| compound | symmetry | system | method | remark | result | measured |
|---|---|---|---|---|---|---|
| hexagonal CdTe(10-10) slab | - | 16.2 Å film | r2SCAN+D4 | - | IP 5.5 eV | CdTe (F-43m): ionisation energy 5.8 eV |
| triclinic Mg₄SnGeSi₂N₈ | P1 | - | HSE06@PBE | - | calculated bandgap energy 4.1 eV | - |
| triclinic Pb₅SnS₃Se₃ | P1 | substitutional P impurity at the S site (next to 5 Pb and 1 Sn), 1 in 6 | SCAN | doubtful: it includes the strain energy of another functional's geometry | ΔE_sub 1.6 eV | - |
| cubic Sr₂OsH₆ | Fm-3m | - | PW91 | - | conduction-band effective mass 0.76 mₑ | - |
| orthorhombic TaNbW₂Se₈ | Pmm2 | - | DFT (PBE) | - | D(E) averaged from about 0.4 eV below to about 0.4 eV above E_F 0.379 states/eV per atom | - |
| rhombohedral In₃AlO₆ | R3 | - | vdW-DF-cx | doubtful | harmonic average of the effective mass of holes over crystal directions 1.657 mₑ | - |
| trigonal GaAlN₂ | P3m1 | neutral N monovacancy (next to 4 Ga), 32-atom cell, from the pure elements | DFT (PBE) | - | formation energy 3.3 eV | - |
| orthorhombic SnGeO₄(010) slab | Cmmm | 9.8 Å film | DFT (PBEsol) | - | calculated minimum direct band gap 0.980 eV | - |
| tetragonal Zn₄TeSe₂O | P-42m | - | DFT (PBE) | - | enthalpy of formation -0.7 eV/atom | - |
| Pb5SeTe4 | R-3m | - | DFT (PBE) | - | calculated largest gap near E_F 0.534 eV; calculated energy of the lowest unoccupied state relative to the highest occupied state 0.534 eV | - |
| hexagonal Cu₃Sn(0001) slab | P6₃/mmc | 8.6 Å film | PBE+D3 | - | D(E) averaged from about 0.2 eV below to about 0.2 eV above E_F 0.279 states/eV per atom | - |
| rhombohedral BaTiO₃ | R3m | - | DFT (PBE) | - | static dielectric constant ε_0 32 | static permittivity 500 (trigonal, 173 to 203 K, approximate, below 1e8 Hz) |
| Cd5ZnSe3Te3 | Cm | neutral Se-on-Te antisite (next to 3 Cd and 1 Zn), 36-atom cell | r2SCAN meta-GGA | - | mean radial displacement of the defect's first coordination shell (positive outward) -0.133 Å; max. displacement of host atoms 0.153 Å | - |
| Ga4AlAs5 | I-4 | - | PET-OMat-S (machine-learned potential) | without LO-TO splitting | top zone-centre optical mode 334 cm^-1 | - |
| hexagonal WMoS₂Se₂ | P-6m2 | neutral antisite Mo on the S sublattice, 24-atom cell, from the pure elements | DFT (PBE) | doubtful: it includes the strain energy of another functional's geometry | formation energy 5.2 eV | - |
| In2GaAl2As5 | Cm | Pb substituting for In (site 2 of 2), 1 in 6 | HSE06 hybrid DFT | - | calculated largest gap near E_F 0.455 eV; calculated energy of the lowest unoccupied state relative to the highest occupied state 0.000 eV | - |